First-principles data

At the r²SCAN+U level, Tl₂VO₃ [Pm] (remark: the magnetic order is undecided) shows a magnetic moment per atom of 0.2 μB/atom.
At the r²SCAN level, thallium indium disulfide (TlInS₂) [I4cm] shows a magnetic moment per atom of 0.0 μB/atom.
At the r²SCAN level, Cr3Tc2C4 [P63/mmc] shows a magnetic moment per atom of 0.0 μB/atom.
According to r²SCAN+rVV10, CaIn3N4 [P-43m] (remark: the magnetic order is undecided) has a magnetic moment per atom of 0.1 μB/atom.
According to r²SCAN+rVV10, BeCoSbS₂ [Pca2₁] has a magnetic moment per atom of 0.0 μB/atom.
At the r²SCAN level, ScPdZn [Cmcm] shows a magnetic moment per atom of 0.0 μB/atom.
At the r²SCAN level, NbW₂ [I4/mmm] shows a magnetic moment per atom of 0.0 μB/atom.
According to r²SCAN, Tb₄CO₃ [P2/c] (remark: 4f moments left out) has a magnetic moment per atom of 0.0 μB/atom.
According to r²SCAN, MgInGa₂ [P4/mmm] has a magnetic moment per atom of 0.0 μB/atom.
At the r²SCAN level, Nd₃Al₅O₁₂ [Ia3̄d] (remark: 4f moments left out) shows a magnetic moment per atom of 0.0 μB/atom.
According to r²SCANh, Bi2ZrTiO7 [P41] has a magnetic moment per atom of 0.0 μB/atom.
At the r²SCAN+U level, SrW₂O₆ [C2/m] (remark: the magnetic order is undecided) shows a magnetic moment per atom of 0.2 μB/atom.
According to r²SCAN, LiAl₃H [P4/nmm] has a magnetic moment per atom of 0.0 μB/atom.
At the r²SCAN+rVV10 level, InMo₃Tc₃Se₈ [R3] shows a magnetic moment per atom of 0.0 μB/atom.
According to r²SCAN, Cu2Pt4SiB2S10 [Pmna] has a magnetic moment per atom of 0.0 μB/atom.
At the r²SCAN+rVV10 level, Be6Al4Si8C11N4 [P3m1] shows a magnetic moment per atom of 0.0 μB/atom.
At the r²SCAN level, AcTiO₃ [Pm3̄m] shows a magnetic moment per atom of 0.0 μB/atom.
According to r²SCAN, KLuMg₆S₈ [Fm3̄m] has a magnetic moment per atom of 0.0 μB/atom.
According to r²SCAN, Na₂PdC₂ [P3̄m1] has a magnetic moment per atom of 0.0 μB/atom.
According to r²SCAN+U, lead manganite (PbMnO₃) [R3m] has a magnetic moment per atom of 0.6 μB/atom.
According to r²SCAN, Sc₇Zn₂B₁₀ [Cmmm] has a magnetic moment per atom of 0.0 μB/atom.
At the r²SCAN+rVV10 level, BiV₃O₉ [C2/c] shows a magnetic moment per atom of 0.0 μB/atom.
At the r²SCAN level, Hf₂CrCo₂₀B₆ [Fm3̄m] (remark: the magnetic order is undecided) shows a magnetic moment per atom of 1.0 μB/atom.
According to r²SCAN, K₃Na₃MgMn₁₂Ga₄As₁₂Te₄ [P3̄m1] has a magnetic moment per atom of 0.0 μB/atom.